Simulation summary

We ran PBEsol on Ga<sub>2</sub>B<sub>4</sub>As<sub>3</sub>Sb<sub>3</sub> [P3m1, trigonal] (+1% isotropic strain within the (0001) plane) and found that its lowest optical phonon at the zone centre (negative if imaginary) is 47.22 cm⁻¹.

When ZnNaRbF<sub>6</sub> [P312, trigonal] (using the RbNaHgF<sub>6</sub> cell parameters) is calculated with PBEsol (remark: doubtful: a missing or small moment may come from starting with too little spin, or none), the lowest optical phonon at the zone centre (negative if imaginary) is 47.01 cm⁻¹.

We ran optB88-vdW on CdI2-type silicon(IV) sulfide (ε_[11-20] = +0.5%, uniaxial) and found that its lowest optical phonon at the zone centre (negative if imaginary) is 224.4 cm⁻¹.

We ran HSE06 on δ′-niobium(III) nitride [P6<sub>3</sub>/mmc, hexagonal] (under uniaxial strain of +1.6% in the [0001] direction, other dimensions fixed) and found that its lowest optical phonon at the zone centre (negative if imaginary) is 176.6 cm⁻¹.

When Pb<sub>2</sub>CoI<sub>6</sub> [C2/m, monoclinic] is calculated with rVV10, the lowest optical phonon at the zone centre (negative if imaginary) is 12.95 cm⁻¹.

When Zn<sub>4</sub>Be<sub>4</sub>S<sub>5</sub>Se<sub>3</sub> [R3m, rhombohedral] is calculated with r²SCAN, the lowest optical phonon at the zone centre (negative if imaginary) is 36.62 cm⁻¹, the mean lattice thermal conductivity at 300 K is 17.70 W/(m K), the lattice thermal conductivity across the c axis at 300 K is 20.60 W/(m K), the lattice thermal conductivity along the c axis at 300 K is 11.90 W/(m K) and the mean lattice thermal conductivity at 300 K with a single isotope of each element is 18.97 W/(m K).

When Co<sub>3</sub>Si [P6<sub>3</sub>/mmc, hexagonal] (ε_[0001] = +2.4%, uniaxial) is calculated with GFN1-xTB (tight binding), the lowest optical phonon at the zone centre (negative if imaginary) is 117.3 cm⁻¹.

We ran HSE06 on PtSr<sub>4</sub> [P2/m, monoclinic] (using the Ba<sub>4</sub>Pt cell parameters) and found that its lowest optical phonon at the zone centre (negative if imaginary) is 21.78 cm⁻¹.